Calculated properties

1. monoclinic Ca2V(HPO4)2(PO4)·H2O (C2/c, monoclinic): r2SCAN+U shifted to the HSE06 gap refractive index at long wavelengths 1.65, electronic permittivity 2.73, refractive index at 589 nm 1.67, birefringence at long wavelengths 0.033, birefringence at 589 nm 0.040, Abbe number 52
2. orthorhombic Mg2BaP2 (Fddd, orthorhombic): r2SCAN+rVV10 shifted to the HSE06 gap refractive index at long wavelengths 2.72, electronic permittivity 7.40, refractive index at 589 nm 3.11, birefringence at long wavelengths 0.127, birefringence at 589 nm 0.256, onset of direct absorption at 1 per μm 1.81 eV
3. monoclinic CaSr2BaTe4 (P2/m, monoclinic): r2SCAN+rVV10 shifted to the HSE06 gap refractive index at long wavelengths 2.36, electronic permittivity 5.58, refractive index at 589 nm 2.55, birefringence at long wavelengths 0.004, birefringence at 589 nm 0.009, onset of direct absorption at 1 per μm 2.93 eV
4. C16H13ClO2S (P-1): r2SCAN+rVV10 shifted to the HSE06 gap refractive index at long wavelengths 1.91, electronic permittivity 3.64, refractive index at 589 nm 2.01, birefringence at long wavelengths 0.576, birefringence at 589 nm 0.734, Abbe number 11